1. wurtzite ZnO (P63mc), Cl on O's site next to Li on Zn's site: DFT-HSE06 (remark: Li_Zn probably holds its hole too weakly here) binding energy (positive if they attract) (Cl_O(+1) + Li_Zn(-1) → Cl_O–Li_Zn(0)) 0.91 eV
2. wurtzite GaN (P6$_{3}$mc), Sn$_{Ga}$-O$_{N}$: DFT-HSE06 binding energy (positive if they attract) (O_N(+1) + Sn_Ga(+1) → O_N–Sn_Ga(+2)) -0.73 eV, binding energy (positive if they attract) (O_N(+1) + Sn_Ga(+1) + 2 e⁻ → O_N–Sn_Ga(0)) 0.77 eV